Computed values

* zinc-blende GaSb (F-43m), Re on Ga's site: r²SCAN+rVV10 Bader charge of the Re atom in charge state 0 -0.04 e, Bader charge of the Re atom in charge state -1 -0.13 e
* Y3Al5O12 garnet, rhenium on the aluminum site, site 16a, first coordination shell 6 × O, average site–O distance 1.92 Å: r2SCAN Bader charge of the Re atom in charge state +4 3.16 e, Bader charge of the Re atom in charge state +3 2.91 e, Bader charge of the Re atom in charge state +2 2.62 e, Bader charge of the Re atom in charge state +1 2.27 e, Bader charge of the Re atom in charge state 0 1.78 e, Bader charge of the Re atom in charge state -1 1.40 e
* ordered In0.5Al0.5P (P-4m2, No. 115), rhenium on the aluminum site: r2SCAN Bader charge of the Re atom in charge state +2 0.73 e, Bader charge of the Re atom in charge state +1 0.66 e, Bader charge of the Re atom in charge state 0 0.57 e, Bader charge of the Re atom in charge state -1 0.47 e